Calculated properties

[LAK on r2SCAN geometries] InGaZnO4 in the amorphous phase, Zn atom (bonded to 5 O; 3.39 Å from the defect) at an O vacancy (charge +2; the missing O was bonded to 2 Ga and 1 Zn; nearest metals Ga at 2.3 Å, Zn at 2.6 Å, Ga at 3.0 Å, Ga at 3.4 Å and Zn at 3.4 Å) (remark: such values missed their lab check; a learned potential made the glass): C_Q (e²qQ/h) of ⁶⁷Zn = -17.4 MHz